DFT results

r2SCAN run on Ca2BeN2 (I4/mmm) finished: absolute value of the nuclear quadrupole coupling constant of beryllium = 2.12 MHz, max. NQR freq. (Be) = 1.06 MHz, nitrogen electric field gradient (V_zz) = -0.40 ×10²¹ V/m², N quadrupolar asymmetry parameter η_Q = 0.00, absolute value of the nuclear quadrupole coupling constant of nitrogen = 0.200 MHz, max. NQR freq. (N) = 0.150 MHz
r2SCAN run on Ca₂Ni₃CuSb₄ (P-4m2, tetragonal) finished: absolute value of the nuclear quadrupole coupling constant of copper = 1.78 MHz, max. NQR freq. (Cu) = 0.891 MHz
r2SCAN+rVV10 run on C21H14BrFO2S (P-1) finished: absolute value of the nuclear quadrupole coupling constant of bromine = 541 MHz, max. NQR freq. (Br) = 270 MHz, fluorine electric field gradient (V_zz) = 27.3 ×10²¹ V/m², F quadrupolar asymmetry parameter η_Q = 0.20
r2SCAN run on Ta₂V₃Cr (R-3m, rhombohedral) finished: absolute value of the nuclear quadrupole coupling constant of vanadium = 3.28 MHz, max. NQR freq. (V) = 0.699 MHz, chromium electric field gradient (V_zz) = 2.80 ×10²¹ V/m², Cr quadrupolar asymmetry parameter η_Q = 0.00, absolute value of the nuclear quadrupole coupling constant of chromium = 10.2 MHz, max. NQR freq. (Cr) = 5.08 MHz
r2SCAN run on HfNi₁₄Ga (P4/mmm, tetragonal) finished: absolute value of the nuclear quadrupole coupling constant of gallium = 0.846 MHz, max. NQR freq. (Ga) = 0.423 MHz
r2SCAN run on Sr2CaPt7Si2 (R-3m) finished: absolute value of the nuclear quadrupole coupling constant of calcium = 1.63 MHz, max. NQR freq. (Ca) = 0.349 MHz, silicon electric field gradient (V_zz) = -2.92 ×10²¹ V/m², Si quadrupolar asymmetry parameter η_Q = 0.00
r2SCAN run on Mn₂Au₃Al₃ (P6₃/mcm, hexagonal) finished: absolute value of the nuclear quadrupole coupling constant of aluminum = 11.6 MHz, max. NQR freq. (Al) = 3.33 MHz
r2SCAN run on ZrTiCS (P-6m2, hexagonal) finished: absolute value of the nuclear quadrupole coupling constant of titanium = 1.71 MHz, max. NQR freq. (Ti) = 0.367 MHz, carbon electric field gradient (V_zz) = 0.46 ×10²¹ V/m², C quadrupolar asymmetry parameter η_Q = 0.00
r2SCAN run on Ti₄C₂SeS (P-6m2, hexagonal) finished: absolute value of the nuclear quadrupole coupling constant of sulfur = 3.24 MHz, max. NQR freq. (S) = 1.62 MHz
r2SCAN run on MgCrTiS₄ (Imma, orthorhombic) finished: absolute value of the nuclear quadrupole coupling constant of chromium = 2.96 MHz, max. NQR freq. (Cr) = 1.52 MHz, titanium electric field gradient (V_zz) = -6.28 ×10²¹ V/m², Ti quadrupolar asymmetry parameter η_Q = 0.40, absolute value of the nuclear quadrupole coupling constant of titanium = 37.5 MHz, max. NQR freq. (Ti) = 7.91 MHz
r2SCAN run on Sc₂AlCrS₆ (R3, rhombohedral) finished: absolute value of the nuclear quadrupole coupling constant of chromium = 1.84 MHz, max. NQR freq. (Cr) = 0.919 MHz
r2SCAN run on LaAlIrO6 (P-31c) finished: absolute value of the nuclear quadrupole coupling constant of aluminum = 0.805 MHz, max. NQR freq. (Al) = 0.237 MHz, oxygen electric field gradient (V_zz) = 7.29 ×10²¹ V/m², O quadrupolar asymmetry parameter η_Q = 0.18, absolute value of the nuclear quadrupole coupling constant of oxygen = 4.52 MHz, max. NQR freq. (O) = 1.35 MHz
r2SCAN run on RbTa(PO₄)₂ (C2/m, monoclinic) finished: absolute value of the nuclear quadrupole coupling constant of tantalum = 546 MHz, max. NQR freq. (Ta) = 109 MHz, phosphorus electric field gradient (V_zz) = -5.63 ×10²¹ V/m², P quadrupolar asymmetry parameter η_Q = 0.14
r2SCAN run on InGa₈Al₂ (C2/m, monoclinic) finished: absolute value of the nuclear quadrupole coupling constant of aluminum = 4.67 MHz, max. NQR freq. (Al) = 1.28 MHz
r2SCAN run on Ti₂RuCu (P4/mmm, tetragonal) finished: absolute value of the nuclear quadrupole coupling constant of ruthenium = 23.1 MHz, max. NQR freq. (Ru) = 6.92 MHz, copper electric field gradient (V_zz) = 1.19 ×10²¹ V/m², Cu quadrupolar asymmetry parameter η_Q = 0.00, absolute value of the nuclear quadrupole coupling constant of copper = 6.34 MHz, max. NQR freq. (Cu) = 3.17 MHz
r2SCAN run on KLiMnSe₂ (I-4m2, tetragonal) finished: absolute value of the nuclear quadrupole coupling constant of lithium = 0.0062 MHz, max. NQR freq. (Li) = 0.0031 MHz, manganese electric field gradient (V_zz) = 1.49 ×10²¹ V/m², Mn quadrupolar asymmetry parameter η_Q = 0.00, absolute value of the nuclear quadrupole coupling constant of manganese = 11.9 MHz, max. NQR freq. (Mn) = 3.57 MHz
r2SCAN+U run on Li₃Co₂GaO₆ (P-3m1, trigonal) finished: absolute value of the nuclear quadrupole coupling constant of gallium = 3.11 MHz, max. NQR freq. (Ga) = 1.55 MHz
r2SCAN run on Mg₄CuZn (I422, tetragonal) finished: absolute value of the nuclear quadrupole coupling constant of copper = 10.9 MHz, max. NQR freq. (Cu) = 5.47 MHz, zinc electric field gradient (V_zz) = -3.86 ×10²¹ V/m², Zn quadrupolar asymmetry parameter η_Q = 0.00, absolute value of the nuclear quadrupole coupling constant of zinc = 11.4 MHz, max. NQR freq. (Zn) = 3.42 MHz
r2SCAN run on ScTi₂Al₅ (I4/mmm, tetragonal) finished: absolute value of the nuclear quadrupole coupling constant of titanium = 12.7 MHz, max. NQR freq. (Ti) = 2.71 MHz
r2SCAN run on BaTiOF₄ (Pbcm, orthorhombic) finished: absolute value of the nuclear quadrupole coupling constant of titanium = 7.99 MHz, max. NQR freq. (Ti) = 1.60 MHz, oxygen electric field gradient (V_zz) = 1.30 ×10²¹ V/m², O quadrupolar asymmetry parameter η_Q = 0.08, absolute value of the nuclear quadrupole coupling constant of oxygen = 0.805 MHz, max. NQR freq. (O) = 0.241 MHz
r2SCAN+rVV10 run on α-gallium germanium telluride finished: absolute value of the nuclear quadrupole coupling constant of germanium = 12.8 MHz, max. NQR freq. (Ge) = 2.14 MHz, tellurium electric field gradient (V_zz) = -17.2 ×10²¹ V/m², Te quadrupolar asymmetry parameter η_Q = 0.00
r2SCAN run on Ba₂Ag₂SeSF₂ (P4mm, tetragonal) finished: absolute value of the nuclear quadrupole coupling constant of sulfur = 2.66 MHz, max. NQR freq. (S) = 1.33 MHz, fluorine electric field gradient (V_zz) = 0.57 ×10²¹ V/m², F quadrupolar asymmetry parameter η_Q = 0.28
r2SCAN run on Mg₂ZnAl₂ (C2/c, monoclinic) finished: absolute value of the nuclear quadrupole coupling constant of zinc = 8.94 MHz, max. NQR freq. (Zn) = 2.64 MHz, aluminum electric field gradient (V_zz) = -0.97 ×10²¹ V/m², Al quadrupolar asymmetry parameter η_Q = 0.91, absolute value of the nuclear quadrupole coupling constant of aluminum = 3.43 MHz, max. NQR freq. (Al) = 0.921 MHz
r2SCAN run on VNiSb₂ (Pnma, orthorhombic) finished: absolute value of the nuclear quadrupole coupling constant of nickel = 7.69 MHz, max. NQR freq. (Ni) = 4.24 MHz
r2SCAN+rVV10 run on rubidium bisulfide (RbSH) (R3m, rhombohedral) finished: absolute value of the nuclear quadrupole coupling constant of hydrogen = 0.159 MHz, max. NQR freq. (H) = 0.119 MHz, sulfur electric field gradient (V_zz) = 20.0 ×10²¹ V/m², S quadrupolar asymmetry parameter η_Q = 0.00, absolute value of the nuclear quadrupole coupling constant of sulfur = 33.6 MHz, max. NQR freq. (S) = 16.8 MHz
r2SCAN run on KMo2SbO8 (P-1) finished: absolute value of the nuclear quadrupole coupling constant of antimony = 415 MHz, max. NQR freq. (Sb) = 124 MHz
r2SCAN run on SrNiZn (C2/m, monoclinic) finished: absolute value of the nuclear quadrupole coupling constant of nickel = 3.95 MHz, max. NQR freq. (Ni) = 2.13 MHz, zinc electric field gradient (V_zz) = 4.30 ×10²¹ V/m², Zn quadrupolar asymmetry parameter η_Q = 0.14, absolute value of the nuclear quadrupole coupling constant of zinc = 12.7 MHz, max. NQR freq. (Zn) = 3.79 MHz
r2SCAN+rVV10 run on BaBiCuTe₃ (P2₁/m, monoclinic) finished: absolute value of the nuclear quadrupole coupling constant of bismuth = 133 MHz, max. NQR freq. (Bi) = 21.9 MHz, copper electric field gradient (V_zz) = 2.10 ×10²¹ V/m², Cu quadrupolar asymmetry parameter η_Q = 0.08, absolute value of the nuclear quadrupole coupling constant of copper = 11.2 MHz, max. NQR freq. (Cu) = 5.59 MHz
r2SCAN+rVV10 run on Ca₂FeCoB₂ (P-4m2, tetragonal) finished: absolute value of the nuclear quadrupole coupling constant of boron = 1.18 MHz, max. NQR freq. (B) = 0.596 MHz
r2SCAN run on LaMgRu (P-62m) finished: absolute value of the nuclear quadrupole coupling constant of magnesium = 3.92 MHz, max. NQR freq. (Mg) = 1.17 MHz
r2SCAN run on KTaCl₂F₄ (P4₂/mcm, tetragonal) finished: absolute value of the nuclear quadrupole coupling constant of tantalum = 2995 MHz, max. NQR freq. (Ta) = 641 MHz, chlorine electric field gradient (V_zz) = 9.24 ×10²¹ V/m², Cl quadrupolar asymmetry parameter η_Q = 0.26, absolute value of the nuclear quadrupole coupling constant of chlorine = 18.3 MHz, max. NQR freq. (Cl) = 9.23 MHz
r2SCAN run on Y₄SnC₂Bi (P-6m2, hexagonal) finished: absolute value of the nuclear quadrupole coupling constant of bismuth = 845 MHz, max. NQR freq. (Bi) = 141 MHz